Computed values

amorphous In-Ga-Zn oxide (In:Ga:Zn = 3:1:2), Zn atom (bonded to 4 O; 3.20 Å from the defect) at an O vacancy holding two H (charge 0; as two H on metals; the missing O was bonded to 2 In and 1 Ga; nearest metals Ga at 1.8 Å, In at 2.1 Å, In at 2.4 Å, Ga at 3.4 Å and Zn at 3.5 Å) / LAK on r²SCAN geometries (remark: such values missed their lab check; a learned potential made the glass) / quadrupole coupling C_Q of ⁶⁷Zn 20.1 MHz